Computed values

compound & space group & method & bulk modulus B [GPa] \\
\hline
BeFeB & Cmcm & r2SCAN meta-GGA & 187 \\